Computed values

cesium mercury palladium bromide (Cs2HgPdBr6) (I4/mmm)
functional: HSEsol
calculated direct band gap: 2.48 eV
density ρ: 5.15 g/cm³
E_hull (compound itself excluded from the hull): 5 meV/atom

Rb2BeMnO4 (C2)
functional: DFT-PBE
largest site-resolved magnetic moment: 2.20 Bohr magnetons
spontaneous magnetization: 0.30 T
E(lowest non-FM order) − E(FM): 18 meV per magnetic atom

sodium beryllium fluoride (NaBeF3) (P2_13), gap: HSE06
functional: the Bethe-Salpeter equation (on r²SCAN's bands)
S_1 exciton binding energy (BSE): 2.310 eV
E(first bright exciton) − E(S_1): 477 meV
total oscillator strength density of the lowest-lying bright exciton: 5.83 per nm³
oscillator strength of the first bright exciton along its strongest polarization direction: 5.8 per nm³
energy of the lowest singlet exciton relative to the lowest triplet: 207.5 meV

copper vanadium oxide (Cu4V2O9) (P-1)
functional: DFT-r2SCAN
calculated bandgap energy: 0.89 eV

Li4BiS2Cl3 (R-3m)
functional: r²SCAN+D4
density ρ: 3.59 g/cm³
E_hull (compound itself excluded from the hull): 24 meV/atom

cesium silver fluoride (Cs4Ag3F8) (I4/mmm)
functional: DFT-PBE
volume: 25.2 Å3/atom

MnSb2S4 (P21/m)
functional: r²SCAN+rVV10
calculated direct band gap: 0.88 eV

YBH4Br2 (Imm2)
functional: r²SCAN+rVV10
density ρ: 3.25 g/cm³
E_hull (compound itself excluded from the hull): 14 meV/atom
cohesive energy: 3.79 eV per atom

KPdO5N (P3)
functional: DFT-r2SCAN
density ρ: 3.50 g/cm³
E_hull (compound itself excluded from the hull): 31 meV/atom
cohesive energy: 3.79 eV per atom
DOS at E_F: 0.26 per eV per atom

Fe3Te (P4/nmm)
functional: r²SCAN+rVV10
remark: the magnetic order is undecided
magnetization M: 0.00 μB per atom

ScPO4 (F-43m)
functional: DFT-r2SCAN
calculated direct band gap: 5.79 eV

strontium titanium vanadium oxide (Sr3TiVO7) (I4mm)
functional: r²SCAN+U
density ρ: 5.13 g/cm³
E_hull (compound itself excluded from the hull): -1 meV/atom

yttrium copper phosphide (YCuP2) (P4/nmm)
functional: DFT-PBE
shear modulus of elasticity: 46 GPa
Young's modulus of elasticity: 121 GPa

sodium tungsten oxide (Na2W4O13) (P-1)
functional: r²SCAN+rVV10
B_0: 68 GPa

thallium zirconium selenide (TlZrSe2) (P6_3/mmc)
functional: DFT-r2SCAN
density ρ: 7.09 g/cm³
cohesive energy: 4.39 eV per atom
DOS at E_F: 0.59 per eV per atom

Sb3AsS6 (Pmc2_1)
functional: r²SCAN+D4
magnetization M: 0.00 μB per atom